Computed values

* Y4CBiSb (space group Cmcm, #63): r²SCAN+rVV10 elastic constant (C11) 124 GPa, elastic constant (C12) 47.4 GPa, elastic constant (C13) 32.7 GPa, elastic constant (C22) 144 GPa, elastic constant (C23) 47.5 GPa, elastic constant (C33) 123 GPa
* Ba5PdAg2 (space group C2/c, #15): r2SCAN elastic constant (C44) 11.3 GPa, elastic constant (C55) 7.5 GPa, elastic constant (C66) 3.9 GPa, elastic constant (C15) -0.5 GPa, elastic constant (C25) -0.9 GPa, elastic constant (C35) -0.5 GPa
* Ta2Ni3Ru3 (space group Pmmm, #47): r2SCAN elastic constant (C44) 174 GPa, elastic constant (C55) 170 GPa, elastic constant (C66) 167 GPa
* ScZrNiRu (space group Pmmm, #47): r2SCAN elastic constant (C44) 50.1 GPa, elastic constant (C55) 54.9 GPa, elastic constant (C66) 61.4 GPa
* LaBi3Ni4O12 (space group P1): r²SCAN+U elastic constant (C11) 251 GPa, elastic constant (C12) 107 GPa, elastic constant (C13) 89.4 GPa, elastic constant (C22) 238 GPa, elastic constant (C23) 103 GPa, elastic constant (C33) 188 GPa
* Fe2ZrGa (space group Pmma): r2SCAN elastic constant (C44) 84.5 GPa, elastic constant (C55) 28.0 GPa, elastic constant (C66) 79.6 GPa
* Mn3AlTe6 (space group Pm): r²SCAN+rVV10 elastic constant (C11) 54.0 GPa, elastic constant (C12) 19.4 GPa, elastic constant (C13) 16.0 GPa, elastic constant (C22) 67.2 GPa, elastic constant (C23) 19.5 GPa, elastic constant (C33) 49.2 GPa
* UO2(SeO4) (space group P21/c): r2SCAN elastic constant (C11) 85.8 GPa, elastic constant (C12) 2.2 GPa, elastic constant (C13) 6.6 GPa, elastic constant (C22) 22.2 GPa, elastic constant (C23) 12.0 GPa, elastic constant (C33) 67.7 GPa
* NbRhAl (space group P63/mmc, #194): r2SCAN elastic constant (C11) 310 GPa, elastic constant (C12) 164 GPa, elastic constant (C13) 115 GPa, elastic constant (C33) 357 GPa, elastic constant (C44) 36.8 GPa
* Ca2Mn2Si2C (space group I4/mmm): r²SCAN+rVV10 elastic constant (C11) 164 GPa, elastic constant (C12) 46.4 GPa, elastic constant (C13) 33.3 GPa, elastic constant (C33) 110 GPa, elastic constant (C44) 46.2 GPa, elastic constant (C66) 83.8 GPa
* Y5Sc (space group Amm2): r2SCAN elastic constant (C44) 27.3 GPa, elastic constant (C55) 26.7 GPa, elastic constant (C66) 27.8 GPa
* Ag2Cr2SnS6 (space group C2/m, #12): r2SCAN elastic constant (C11) 108 GPa, elastic constant (C12) 29.5 GPa, elastic constant (C13) 29.8 GPa, elastic constant (C22) 104 GPa, elastic constant (C23) 27.5 GPa, elastic constant (C33) 154 GPa
* GdFe6Ga6 (space group Immm, #71): r2SCAN elastic constant (C11) 241 GPa, elastic constant (C12) 58.9 GPa, elastic constant (C13) 84.0 GPa, elastic constant (C22) 259 GPa, elastic constant (C23) 45.9 GPa, elastic constant (C33) 245 GPa
* YScCr2Si2C (space group Cm): r2SCAN elastic constant (C44) 105 GPa, elastic constant (C55) 84.8 GPa, elastic constant (C66) 78.0 GPa, elastic constant (C15) 23.7 GPa, elastic constant (C25) -0.1 GPa, elastic constant (C35) -2.0 GPa
* CaAgZn (space group C2/m, #12): r2SCAN elastic constant (C46) 6.5 GPa
* BaPd4Sn4 (space group I4/m, #87): r2SCAN elastic constant (C11) 121 GPa, elastic constant (C12) 84.7 GPa, elastic constant (C13) 41.5 GPa, elastic constant (C33) 179 GPa, elastic constant (C44) 12.8 GPa, elastic constant (C66) 38.7 GPa
* Sr5SnS6 (space group C2/m, #12): r²SCAN+rVV10 elastic constant (C11) 97.9 GPa, elastic constant (C12) 29.1 GPa, elastic constant (C13) 39.3 GPa, elastic constant (C22) 97.9 GPa, elastic constant (C23) 39.4 GPa, elastic constant (C33) 87.7 GPa
* NiCu2Sn4 (space group C2/m, #12): r2SCAN elastic constant (C11) 166 GPa, elastic constant (C12) 53.0 GPa, elastic constant (C13) 51.7 GPa, elastic constant (C22) 147 GPa, elastic constant (C23) 74.0 GPa, elastic constant (C33) 151 GPa
* La2Rh4As3P (space group P-4m2, #115): r2SCAN elastic constant (C11) 209 GPa, elastic constant (C12) 72.4 GPa, elastic constant (C13) 113 GPa, elastic constant (C33) 234 GPa, elastic constant (C44) 71.2 GPa, elastic constant (C66) 32.3 GPa
* Ti2Rh2SbAs (space group Pm, #6): r2SCAN elastic constant (C11) 255 GPa, elastic constant (C12) 114 GPa, elastic constant (C13) 114 GPa, elastic constant (C22) 248 GPa, elastic constant (C23) 122 GPa, elastic constant (C33) 247 GPa
* CaAg4Al (space group Cmmm, #65): r2SCAN elastic constant (C44) 24.1 GPa, elastic constant (C55) 31.4 GPa, elastic constant (C66) 28.4 GPa
* Sc4GaAsSe2 (space group P2/m, #10): r2SCAN elastic constant (C44) 66.6 GPa, elastic constant (C55) 62.2 GPa, elastic constant (C66) 47.5 GPa, elastic constant (C15) -12.5 GPa, elastic constant (C25) 20.2 GPa, elastic constant (C35) 1.4 GPa
* Na2HPO4·H2O (space group P-1): r2SCAN elastic constant (C45) -0.7 GPa, elastic constant (C46) 1.2 GPa, elastic constant (C56) 0.5 GPa
* AgC2N3 (space group P3121): r²SCAN+rVV10 elastic constant (C11) 29.0 GPa, elastic constant (C12) 13.6 GPa, elastic constant (C13) 18.8 GPa, elastic constant (C33) 50.4 GPa, elastic constant (C44) 4.1 GPa, elastic constant (C14) -3.7 GPa
* NiSeO4 (space group Cmcm): r²SCAN+U elastic constant (C44) 60.0 GPa, elastic constant (C55) 52.8 GPa, elastic constant (C66) 44.5 GPa
* MgIn6Bi (space group C2/m, #12): r2SCAN elastic constant (C46) 0.4 GPa
* Li9Al4 (space group C2/m, #12): r2SCAN elastic constant (C46) 5.2 GPa
* NbNi2S3 (space group P21/m): r²SCAN+rVV10 elastic constant (C46) 27.9 GPa
* InTi5S8 (space group C2/m, #12): r2SCAN elastic constant (C44) 37.7 GPa, elastic constant (C55) 34.5 GPa, elastic constant (C66) 46.1 GPa, elastic constant (C15) 2.7 GPa, elastic constant (C25) 3.3 GPa, elastic constant (C35) 11.6 GPa
* Ni3MnSe6 (space group R3, #146): r2SCAN elastic constant (C15) 2.8 GPa
* PbPd(IO3)4 (space group P1, #1): r2SCAN elastic constant (C24) 2.5 GPa, elastic constant (C25) 0.6 GPa, elastic constant (C26) -2.8 GPa, elastic constant (C34) 1.6 GPa, elastic constant (C35) 5.0 GPa, elastic constant (C36) -1.7 GPa
* La2Mg3Ni2Ga (space group Cm, #8): r2SCAN elastic constant (C11) 100 GPa, elastic constant (C12) 40.5 GPa, elastic constant (C13) 36.9 GPa, elastic constant (C22) 89.0 GPa, elastic constant (C23) 55.6 GPa, elastic constant (C33) 82.6 GPa